Simulation summary

| Formula | Symmetry | System | Theory | Remark | Result |
|---|---|---|---|---|---|
| ordered Sr0.5Ca0.5O2 | C2, no. 5 | -1.5% biaxial strain parallel to (001) | DFT (r2SCAN) | without LO-TO splitting | highest zone-center phonon frequency 900 cm⁻¹ |
| Ba2MgCu | R3m | - | MACE-MPA-0 (machine-learned potential) | - | lowest optical phonon at the zone centre (negative if imaginary) 50.32 cm⁻¹ |
| Be2Al2Si2P5N | P1 | - | r²SCAN+D3(BJ) | - | mean electron effective mass 0.48 electron masses |
| ZnSiPSb | I212121, no. 24 | - | DFT-LDA | - | formation energy -0.07 eV per atom |
| LiCuF2 | R-3m | - | evGW0@r²SCAN | - | computed band gap 3.85 eV |
| La6As2Se3S | C2, no. 5 | - | PET-OMat-S (machine-learned potential) | - | shear modulus (Hill average) 33.92 GPa; Young's modulus (Hill average) 87.13 GPa; Poisson's ratio (Hill average) 0.284; longitudinal speed of sound in a polycrystal 4.292 km/s; transverse speed of sound in a polycrystal 2.356 km/s; elastic Debye temperature 256.4 K |
| hafnium titanium antimonide (HfTiSb) | P4/nmm, no. 129 | - | PET-MAD-S 1.6 (machine-learned potential) | - | formation energy -0.58 eV per atom |
| intermetallic CuAu2In | P4/mmm, no. 123 | - | vdW-DF-C09 | - | formation energy -0.08 eV per atom |